Calculated properties

Q: What does r2SCAN give for an In atom (bonded to 5 O; 2.44 Å from the defect) at interstitial H (charge -1; as a hydroxyl; nearest metals In at 2.4 Å, In at 2.6 Å, In at 2.6 Å, Ga at 2.7 Å and In at 3.0 Å) in amorphous In-Ga-Zn-O (In:Ga:Zn = 5:1:3) (remark: not checked against measurements; a learned potential made the glass; the structure isn't a minimum in HSE06; it may ionize in a larger cell; metals trap two of the electrons, and in HSE06 such forms are almost never as stable as charge +1; without the cell's charged background, about 0.2 eV higher per unit of positive charge; with the core hole its sign may differ)?
A: The initial-state In 1s core-level binding energy shift relative to the In average in the defect-free film is -0.07 eV and the initial-state chemical shift of the In 1s XPS binding energy from the same atom's defect-free value is 0.25 eV.

Task: estimate the rev-vdW-DF2 result for the decomposition of surface-bound C2H2 to 2 surface-bound CH fragments on the Rh(111) facet (remark: this method missed its lab check).
Answer: activation energy from the adsorbed reactant 0.68 eV and transition-state level on the energy profile, with the gas-phase reactant as zero -2.18 eV

Task: estimate the HISS result for substitutional N on the O site in amorphous In-Ga-O (In:Ga = 1:5) (at an O site originally bonded to Ga at 1.83 Å, Ga at 1.85 Å, In at 2.13 Å) (remark: a learned potential made the glass; not checked against measurements, and a related check on crystals missed; one site in one model).
Answer: (+1/-1) transition level below the conduction band 1.93 eV and (+1/-1) transition level above the valence band 2.34 eV

Task: estimate the LC-ωPBE-D3(BJ)/SMD//B3LYP-D4 result for the reaction of the HF2⁻ anion with Si(SiH3)2(OH)–GeH3 (model compound for SiGe) that cleaves the Si–Ge linkage in water (3 further explicit waters, etchant at 1 mol/L, associative path) (remark: this method missed its lab check; the change with temperature is unreliable; rough, as its top isn't a saddle; ωB97M-V's barriers for Ge and SiGe are far above those from measured etch rates).
Answer: log10(k_Eyring/s⁻¹) per bond at 80 °C with 1 mol/L etchant -1.4

Task: estimate the RPBE result for N interstitial solute at the Sigma 5 (310) symmetric tilt grain boundary with tilt axis [001] in CsCl-type RhAl (one solute atom per 0.84 nm²) (remark: not checked against measurements).
Answer: Rice-Wang change in work of separation per solute atom, solute left in its as-cleaved position (negative if embrittling) 0.35 eV

Q: What does PBEsol ΔSCF on r2SCAN+rVV10 geometries give for an Al atom (in C4H10Al; bonded to 2 C, and to 2 N of the surface) of the adsorbed product of the step N-H* + AlEt3 → N-AlEt2* + C2H6 on AlN(10-10) slab with each top Al terminated by a single NH2 and each top N by a single H (coverage 1.08 per nm²) (remark: its lab check passed, but had no case like this; the product may have lower forms)?
A: The ΔE_B(Al 2p3/2) relative to the substrate line is -0.29 eV.

Task: estimate the r2SCAN result for an O atom (bonded to 1 In, 2 Ga and 1 Zn; 2.50 Å from the defect) at an O vacancy holding two H (charge 0; as two H on metals; the missing O was bonded to 2 In and 1 Zn; nearest metals In at 2.0 Å, Zn at 2.3 Å, In at 2.4 Å, Ga at 2.8 Å and Ga at 3.4 Å) in amorphous In-Ga-Zn-O (In:Ga:Zn = 3:2:1) (remark: not checked against measurements; a learned potential made the glass; with the core hole its sign may differ).
Answer: initial-state O 1s core-level binding energy shift relative to the O average in the defect-free film 0.63 eV and initial-state chemical shift of the O 1s XPS binding energy from the same atom's defect-free value 0.02 eV

Q: What does HSE06 on r2SCAN+rVV10 geometries give for a free-standing (-101) film of 7 cation layers cut from monoclinic (P21/c) HfO2 (bare) (remark: not checked against measurements; the k-mesh can miss a band edge)?
A: The E_vac − E_CBM(bulk) averaged over both faces is 2.10 eV.

Task: estimate the PBE0-D3(BJ) result for gaseous CH2CHCCH.
Answer: shortest C-H distance 1.060 Å, longest C-H bond length 1.09 Å, nearest-neighbour C–C distance 1.200 Å and longest C–C bond distance 1.42 Å

Task: estimate the detailed balance with unit sticking on RPBE//rev-vdW-DF2 result for SiCl2 adsorbate on the silicon-terminated (111) face of TiSi2 in the C54 structure (remark: the same calculation in rev-vdW-DF2 missed its lab check on binding energies).
Answer: log10 k_des(200 °C) in s⁻¹ 4.2, log10 k_des(300 °C) in s⁻¹ 6.3 and log10 k_des(400 °C) in s⁻¹ 7.8

Task: estimate the r2SCAN on HSE06 geometries result for the fluorine–oxygen complex (F(i)–O(i)) in 4H-silicon carbide (4H polytype, charge 0, spin 1/2, about Cs symmetry, nucleus: C with 1 O at 1.40 Å and 3 Si at 1.84 to 2.22 Å, with the most spin) (remark: this charge is never the stable one; in a test radical the isotropic part was over 25% off the all-electron value).
Answer: A_iso(¹³C) 163 MHz and dipolar part of the ¹³C hyperfine interaction, (A∥ − A_iso)/2 67.5 MHz

Task: estimate the HSE06-D3(BJ)//r2SCAN+rVV10 result for the reaction OH* + imidazole → N2C3H3* + H2O on amorphous SiO2 surface bearing 4.1 OH groups per nm² (1.45 nm² cell) (remark: r2SCAN+rVV10 missed its lab check on barriers; one patch of a glass that a learned potential made; the adsorbed and transition states count from slightly different forms of the surface; the reference surface relaxed to a lower form; the slab has a lower form).
Answer: ΔE‡ (from the adsorbed state) 2.21 eV